Q: What does CHGNet 0.3.0 (machine-learned potential) give for FeCaO2Br in C2/m?
A: The θD from elastic constants is 268.9 K.

Task: estimate the DFT (PBEsol) result for Co2La3Ge4 in C2/m.
Answer: θD from elastic constants 313.7 K